When Mg2NBr (space group R-3m) is calculated with r²SCAN+rVV10, the magnetic moment is 0.00 μB/atom. When LuZrAs (space group I4/mmm) is calculated with DFT-r2SCAN, the cell volume per atom is 21.1 Å3/atom. When Na3LaS3 (space group Pm-3m) is calculated with DFT-HSE06, the theoretical E_gap is 2.78 eV. When Y7FeI12 (space group R-3) is calculated with r²SCAN+rVV10, the E_f is -1.36 eV/atom.